binary-encounter-Bethe (BEB) theory on Hartree-Fock orbitals with an ωB97M-V threshold run on gaseous PMe2(SMe), name: (methanethiolato)dimethylphosphine (remark: not checked against measurements) finished: peak total electron-impact ionisation cross-section = 16.2 Å², E(σ_max) for electron-impact ionization = 67 eV
binary-encounter-Bethe (BEB) theory on Hartree-Fock orbitals with an ωB97M-V threshold run on gaseous c-C4H6F2, name: 1,1-difluorocyclobutane finished: peak total electron-impact ionisation cross-section = 10.4 Å²
binary-encounter-Bethe (BEB) theory on Hartree-Fock orbitals with an ωB97M-V threshold run on gaseous BMeBr2, name: dibromo(methyl)borane (remark: not checked against measurements) finished: peak total electron-impact ionisation cross-section = 12.2 Å², E(σ_max) for electron-impact ionization = 66 eV
binary-encounter-Bethe (BEB) theory on Hartree-Fock orbitals with an ωB97M-V threshold run on gaseous CrBr3, name: chromium tribromide (remark: not checked against measurements; its ionization threshold is unsure; Hartree-Fock's electronic state may differ from DFT's) finished: peak total electron-impact ionisation cross-section = 14.1 Å², E(σ_max) for electron-impact ionization = 66 eV
binary-encounter-Bethe (BEB) theory on Hartree-Fock orbitals with an ωB97M-V threshold run on gaseous Al(iBu)2, name: diisobutylaluminium (remark: not checked against measurements) finished: peak total electron-impact ionisation cross-section = 25.0 Å², E(σ_max) for electron-impact ionization = 70 eV
binary-encounter-Bethe (BEB) theory on Hartree-Fock orbitals with an ωB97M-V threshold run on gaseous AlClBr2, name: dibromochloroaluminium (remark: not checked against measurements) finished: peak total electron-impact ionisation cross-section = 13.0 Å², E(σ_max) for electron-impact ionization = 64 eV
binary-encounter-Bethe (BEB) theory on Hartree-Fock orbitals with an ωB97M-V threshold run on gaseous TiF2(NH2), name: amidodifluorotitanium (remark: not checked against measurements; Hartree-Fock's electronic state may differ from DFT's) finished: peak total electron-impact ionisation cross-section = 7.45 Å², E(σ_max) for electron-impact ionization = 100 eV
binary-encounter-Bethe (BEB) theory on Hartree-Fock orbitals with an ωB97M-V threshold run on gaseous Ir(acac)3, name: tris(acetylacetonato)iridium (remark: not checked against measurements; Hartree-Fock's electronic state may differ from DFT's) finished: peak total electron-impact ionisation cross-section = 48.3 Å², E(σ_max) for electron-impact ionization = 82 eV